Calculations on the reaction CuO(dmap)* → CuO* + dmap* on Cu(111) (dmap: 1-dimethylamino-2-propoxide) with rev-vdW-DF2 (remark: this method puts whole depositions too far uphill) yield a reaction energy for separately adsorbed reactants and products of 0.59 eV.

Calculations on SiH3Cl* → SiH3* + Cl* on Si/Ti-terminated Ti5Si3(0001) with rev-vdW-DF2 (remark: not checked against measurements; the program warned about an electronic state) yield a reaction energy for separately adsorbed reactants and products of -1.52 eV.

With r2SCAN+rVV10//rev-vdW-DF2, we obtain for the reaction Mo(PhEt)2* → Mo(cyclo[C(CHCH3)CHCHCHCHCH])(PhEt)* + H* on Mo(110) (PhEt: ethylbenzene) (remark: this method puts whole depositions too far uphill) a reaction energy for separately adsorbed reactants and products of -3.86 eV.

Calculations on the reaction SiH3(NiPr2) → SiH3* + NiPr2* (dissociative adsorption) on Ru(0001) clean surface (1.01 nm² simulation cell) with RPBE//r2SCAN+rVV10 (remark: not checked against measurements; other bonds change too) yield a reaction energy with the separated reactants as the zero of energy, to the product of -0.53 eV.

With r2SCAN+rVV10//rev-vdW-DF2, we obtain for the reaction C2H2* → 2 CH* on Si-terminated tetragonal MoSi2(112) precovered with 7.3 Si per nm² (periodic surface cell of 1.24 square nanometres) (remark: not checked against measurements; the surface itself rearranges; the layer rearranges into a lower form than its reference; the search may have missed a lower arrangement of the layer) a reaction energy for separately adsorbed reactants and products of 0.25 eV.

Calculations on the reaction CH3N(CH3)CH2CHN(CH3)CH3* + O* → CH3N(CH3)CHCHN(CH3)CH3* + OH* on Co(0001) with rev-vdW-DF2 (remark: not checked against measurements) yield a reaction energy for separately adsorbed reactants and products of 0.02 eV.

Calculations on the etch step (*Si)2(*SiF)Si• + CF3I(g) → (*Si)2(*SiF)SiI + CF3(g) (the dangling bond taking I from CF3I) on Si(100)-(2×1), with one F on each dimer atom (1.18 nm² cell) with rev-vdW-DF2//r2SCAN+rVV10 (remark: not checked against measurements) yield an energy of the separated products relative to the separated reactants of -0.48 eV, an adsorbed product complex energy with respect to the isolated reactants of -0.61 eV and a desorption energy E_des of the volatile product of 0.13 eV.

Calculations on the reaction N-H* + AlMe2(OiPr) → N-AlMe(OiPr)* + CH4 (AlMe2(OiPr) = isopropoxodimethylaluminium) on amorphous Si3N4 with 4.3×10¹⁴ cm⁻² NH2 and 4.3×10¹⁴ cm⁻² NH (1.16 nm² periodic slab model) with ωB97M-V//r2SCAN+rVV10 (remark: not checked against measurements; its edge-sharing tetrahedra may be unusually reactive; one patch of a glass that a learned potential made; the slab has a lower form) yield a reaction energy to the adsorbed products, relative to the separated reactants of -2.49 eV, an energy of the separated products relative to the separated reactants of -2.37 eV and an E_des of the gaseous product of 0.12 eV.

With RPBE//r2SCAN+rVV10, we obtain for the reaction SiCl3* → SiCl2* + Cl* (decomposition of an adsorbed fragment; the group's Cl moves to a surface Si atom that is two bonds from its site, and its Si atom bonds to a surface Ge atom that is two bonds from its site) at the two atoms of one dimer (Si-SiCl3 and Si-Cl) on otherwise adsorbate-free Si0.5Ge0.5(001) 2×1 surface, epitaxially strained to Si (−2.0%) (2.36 nm² simulation cell) (remark: not checked against measurements; one random arrangement of the alloy; the reference surface relaxed to a lower form) a reaction energy to the product at the most stable site found of -0.18 eV.

With optB88-vdW//rev-vdW-DF2, we obtain for the reaction HBr* → Br* + H* on N-terminated ε-TaN(10-11) (remark: not checked against measurements) a reaction energy for separately adsorbed reactants and products of -2.76 eV.

Calculations on the reaction Ru(EtCp)2 → C14H17Ru* + H* (by C-H scission, on the surface's metal atoms; Ru(EtCp)2 = bis(ethylcyclopentadienyl)ruthenium) at a full inhibitor layer of thiophene (bound by thiophene → C4H3S* + ½ H2; 3.9 per nm²), less one molecule per cell, on bare TiN(100) (1.78 nm² cell) with rev-vdW-DF2//r2SCAN+rVV10 (remark: not checked against measurements; other bonds change too) yield a reaction energy to the adsorbed products, relative to the separated reactants of 0.39 eV.

With rev-vdW-DF2, we obtain for the reaction Ir(acac)2* + O* → Ir(acac)* + CH3C(O)2CHC(CH3)O* on Ir(211) (acac: acetylacetonate) (remark: this method puts whole depositions too far uphill) a reaction energy for separately adsorbed reactants and products of 0.73 eV.

Calculations on the reaction Ti(cyclo[CCHCHCHCH])* → Ti* + cyclo[CCHCHCHCH]* on Si-terminated TiSi(210) (axes b < c < a) with r2SCAN+rVV10//rev-vdW-DF2 (remark: this method puts whole depositions too far uphill) yield a reaction energy for separately adsorbed reactants and products of 1.23 eV.

Calculations on the reaction of Rh(acac)3* with O* on Rh(211) to give Rh(CH3C(O)CHC(CH2)O)(acac)2* and OH* (acac: acetylacetonate) with r2SCAN+rVV10//rev-vdW-DF2 (remark: this method puts whole depositions too far uphill; the slab's lower magnetic state isn't used) yield a reaction energy for separately adsorbed reactants and products of -2.25 eV.

With r2SCAN+rVV10, we obtain for the reaction MoO2Cl2 → MoCl* + O* + O* + Cl* (in which further bonds part too) on clean W(110) surface (1.13 nm² periodic slab model) (remark: not checked against measurements; other bonds change too) a reaction energy to the adsorbed products relative to the separated reactants (annealed surface) of -6.31 eV.

With rev-vdW-DF2, we obtain for bond scission in Mo(NH2)(HF)F5* to give Mo(NH2)F5* and HF* on a β-Mo2N(001) slab terminated by Mo and N atoms (remark: this method puts whole depositions too far uphill) a reaction energy for separately adsorbed reactants and products of -0.21 eV.

Calculations on *SiH3SiH2 → *SiH3 + *SiH2 on the Si-terminated (112) facet of tetragonal-phase WSi2 with r2SCAN+rVV10//rev-vdW-DF2 (remark: not checked against measurements) yield a reaction energy for separately adsorbed reactants and products of -0.67 eV.

With optB88-vdW//rev-vdW-DF2, we obtain for the reaction CHCHNH* → CHCHN* + H* on Al/Ni-terminated NiAl(110) (remark: not checked against measurements) a reaction energy for separately adsorbed reactants and products of 0.29 eV.

With rev-vdW-DF2, we obtain for the reaction Al(C2H5)2* + TiCpCl3* → Al(C2H5)2Cl* + TiCpCl2* on Al-terminated Al3Ti(110) (remark: this method puts whole depositions too far uphill) a reaction energy for separately adsorbed reactants and products of -0.88 eV.

Calculations on the reaction Cl* + H* → HCl(g) (recombinative desorption) at a threefold atom at the trench's edge and the dimer atom that it bears (Ga-Cl and As-H) on otherwise clean GaAs(001)-β2(2×4) (2.55 nm² cell) with rev-vdW-DF2//r2SCAN+rVV10 (remark: not checked against measurements) yield a net reaction energy to the desorbed, separated products of 1.18 eV, a ΔE(ads. products), pre-desorption reaction energy of 0.92 eV and a desorption energy of the gas-phase product of 0.26 eV.

With RPBE//rev-vdW-DF2, we obtain for the Co(CH2CHCH)* ⟶ Co* + CH2CHCH* dissociation on the mixed Al/Co-terminated (110) facet of CoAl (remark: this method puts whole depositions too far uphill; may include the slab's own magnetism; the program warned about an electronic state) a reaction energy for separately adsorbed reactants and products of -0.12 eV.

Calculations on the reaction Sc(acac)* → Sc* + acac* on Al/Sc-terminated Al3Sc(111) (acac: acetylacetonate) with optB88-vdW//rev-vdW-DF2 (remark: this method puts whole depositions too far uphill) yield a reaction energy for separately adsorbed reactants and products of 1.34 eV.

With optB88-vdW//rev-vdW-DF2, we obtain for CH3CH2CH2* dissociation to CH3CHCH2* + H* over the Ru/Si-terminated CsCl-type RuSi(110) slab (remark: not checked against measurements) a reaction energy for separately adsorbed reactants and products of 0.00 eV.

With optB88-vdW//r2SCAN+rVV10, we obtain for the reaction O-H* + SiH3Me → O-SiH2Me* + H2 (SiH3Me = methylsilane) on amorphous Si2N2O substrate exposing 1.7 NH2, 3.4 OH and 3.4 NH sites per square nanometer (1.18 nm² periodic slab model) (remark: not checked against measurements; its edge-sharing tetrahedra may be unusually reactive; one patch of a glass that a learned potential made; the gaseous product is hardly bound there; the slab has a lower form) a reaction energy to the adsorbed products, relative to the separated reactants of -1.14 eV.

With optB88-vdW//rev-vdW-DF2, we obtain for the reaction Al(CH3)2Cl2* + Ti(CH3)Cl2* → Ti(CH3)2Cl2* + Al(CH3)Cl2* on Al-terminated γ-TiAl(110) (remark: this method puts whole depositions too far uphill) a reaction energy for separately adsorbed reactants and products of -0.47 eV.

Calculations on the reaction Ta(CH3)Cl4* + H* → TaCl4* + CH4* on Al-terminated Al3Ta(110) with RPBE//rev-vdW-DF2 (remark: this method puts whole depositions too far uphill; the program warned about an electronic state) yield a reaction energy for separately adsorbed reactants and products of -1.55 eV.

With optB88-vdW//r2SCAN+rVV10, we obtain for the reaction O-H* + Ru(dmbd)(CO)3 → O-Ru(CO)3(dmbd·H)* (Ru(dmbd)(CO)3 = tricarbonyl(2,3-dimethylbutadiene)ruthenium) on amorphous HfO2 with 6.7 OH per nm² (1.19 nm² cell) (remark: not checked against measurements; one patch of a glass that a learned potential made) a reaction energy to the adsorbed products relative to the separated reactants (annealed surface) of -0.19 eV.

With RPBE//rev-vdW-DF2, we obtain for the reaction CH3CH2CH2CH2* → CH3CH2CH2CH* + H* on Al/Rh-terminated RhAl(110) (remark: not checked against measurements) a reaction energy for separately adsorbed reactants and products of 0.26 eV.

Calculations on the reaction Si-O + H2 → Si-H + H-O of one molecule with one Si-O bond in porous OSG low-k dielectric (SiCOH) with Si:CH3 = 3:2 (represented by Si27C18O45H54) (lowest-lying among such bonds considered) with r2SCAN on r2SCAN+rVV10 geometries (remark: the same calculation in r2SCAN+rVV10 missed its lab check on reaction energies; the glass is a bond-switching model) yield a reaction energy ΔE referenced to the isolated molecule and the bare glass, negative if favorable of 0.94 eV.

With optB88-vdW//rev-vdW-DF2, we obtain for the elementary step SiH3Cl* → SiH3* + Cl* on NiSi(111) (Ni/Si termination, Si precoverage 2.6 nm⁻²) (periodic surface cell of 1.16 square nanometres) (remark: not checked against measurements) a reaction energy for separately adsorbed reactants and products of -0.74 eV.

With r2SCAN on r2SCAN+rVV10 geometries, we obtain for the reaction Si-O + HCl → Si-Cl + H-O of one molecule with one Si-O bond in glassy SiO2 (attack on Si bonded to 4 O, cleaving one typical 1.62 Å bond to O that bridges 2 Si at 140°) (remark: the same calculation in r2SCAN+rVV10 missed its lab check on reaction energies; a learned potential made the glass; the attacked bond doesn't fully break) a reaction energy ΔE referenced to the isolated molecule and the bare glass, negative if favorable of 1.44 eV.

Calculations on cyclo[CH2CH2CHCHCH]* dissociation to CpH* and H* over Co/Si-terminated CoSi2(110) with rev-vdW-DF2 (remark: not checked against measurements) yield a reaction energy for separately adsorbed reactants and products of -0.05 eV.